In-Ga-Zn oxide (amorphous, 3:1:2 metal atomic ratio), O vacancy (charge +1; the missing O was bonded to 2 In and 1 Ga; nearest metals Ga at 1.7 Å, In at 2.2 Å, In at 2.4 Å, Ga at 3.2 Å and Zn at 3.4 Å); HSE06 on r²SCAN geometries (remark: not checked against measurements; a learned potential made the glass; it may ionize in a larger cell; this form is never the stable one in HSE06); standard deviation of the whole ESR pattern from In, Ga and H hyperfine splittings: 108.7 mT; standard deviation of the whole ESR pattern from In, Ga and H hyperfine splittings (without the nucleus that adds most): 50.4 mT; participation ratio of the spin (as a share of a cell of about 170 atoms): 0.047
wurtzite AlN with Mg on 16.7% of the cation sites and Ti on 16.7% of the cation sites, (0001) film at +1% biaxial strain, one quasi-random Al32Mg8Ti8N48 cell, single domain; PBEsol (remark: not checked against measurements); piezoelectric constant e33: 2.34 C/m²; piezoelectric constant e31: -0.59 C/m²; piezoelectric constant e15: -0.19 C/m²; piezoelectric constant e31,f of a clamped film: -1.95 C/m²
H₃PO₄-aided reaction of Si(NHSiH₃)F₂-NHSiH₃ (SiN cluster model) with liquid water to break the Si-N bond, 3 additional explicit H₂O, etchant at 1 mol L⁻¹, associative reaction path; ωB97M-V/SMD//B3LYP-D4 (remark: this method missed its lab check; in ωB97M-V/SMD it lies below a neighboring minimum, so is no barrier from that side); Gibbs energy of the fifth transition state relative to the separated reactants (H transfer, 25 °C): -30.5 kJ/mol
diamond cubic Si, Zn at a substitutional site neighboring As at a substitutional site, charge 0, spin 1/2, about Cs symmetry, nucleus: Si with 4 Si at 2.35 to 2.36 Å, 3.81 Å from the atom with the most spin, mean of 2 alike, the higher in isotropic coupling's size of 2 such; DD-PBE0 on HSE06 geometries (remark: the isotropic part lacks core polarization); isotropic ²⁹Si hyperfine coupling a: -5.48 MHz; axial ²⁹Si hyperfine coupling b (A∥ = a + 2b): -2.65 MHz
amorphous InGaZnO₄, Zn atom (bonded to 4 O; to 5 O without the defect; 2.50 Å from the defect) at an O vacancy holding one H (charge -1; as H on metal; the missing O was bonded to 2 Ga and 1 Zn; nearest metals Ga at 1.9 Å, Zn at 2.5 Å, Ga at 2.9 Å, Ga at 3.1 Å and In at 3.6 Å); r2SCAN (remark: not checked against measurements; a learned potential made the glass; metals trap two of the electrons, and in HSE06 such forms are almost never as stable as charge +1; includes a lasting rearrangement of the glass; without the cell's charged background, about 0.2 eV higher per unit of positive charge; with the core hole its sign may differ); initial-state Zn 1s binding-energy shift (relative to its element's mean in the defect-free film): -0.04 eV; initial-state Zn 1s binding-energy shift (relative to the same atom without the defect): 0.00 eV
the first transition state in the aqueous oxidation of the In-P bond of In(OH)2(H2O)-PH2 (a cluster model of InP) by H2O2, 3 further explicit waters, etchant at 1 mol/L, multistep oxidation; at this point: P-O forms, O-O breaks and 2 H transfers; ωB97M-V/SMD//B3LYP-D4 (remark: probably too high, as this functional overestimates saddles with a long O-O bond); In-P Wiberg bond order (bond to the leaving group): 0.79; intrinsic atomic orbital charge on the central In: 1.38 e; intrinsic atomic orbital charge on the leaving P: -0.10 e
C in Fd3̄m, no. 227, Na in an interstitial position; HSE06 (remark: this charge state isn't settled); distance from the Na atom to its nearest neighbour, C (charge -1): 1.73 Å
gas-phase IrH₂Cl₂ fragmenting into IrHCl₂ and atomic hydrogen; ωB97M-V//ωB97X-D3(BJ) (remark: not checked against measurements); bond dissociation energy at 0 K: 2.71 eV